Simulation summary

compound	symmetry	method	bulk modulus [GPa]
BaCaCuN	Cmcm	DFT (PBEsol)	44
Mg₂Y	I4₁/amd	MEAM (force field)	41
TiV5Mn4	P4/mmm	PET-OMat-S (machine-learned potential)	198
ScAuZnAl	F-43m	DFT (PBEsol)	113
Co₂Pd₂PtMn₄	C2/m	MACE-MPA-0 (machine-learned potential)	125
LiGeBiTe3	P3m1	PET-OMat-S (machine-learned potential)	30
Zn₅HgTe₆	P31m	Stillinger-Weber (force field)	51
MgZnGa2Al2O8	Imm2	DFT (PBEsol)	189
Ca2Ir2Ni	Immm	PET-OMat-S (machine-learned potential)	97
Y3GeTe2	P-3m1	PET-OMAD-S (machine-learned potential)	64
Sn₂Si₇C	R3m	DFT (PBEsol)	86
LaNiCu₂	R3m	PET-OMat-S (machine-learned potential)	79
Nb₄AlB	P4/mcc	MACE-MPA-0 (machine-learned potential)	199
Pd5Ag7	C2/m	SevenNet-0 (machine-learned potential)	110
ScAsO4	P21/c	SevenNet-l3i5 (machine-learned potential)	174
Pd₃Se₄	C2/m	PET-OMat-S (machine-learned potential)	68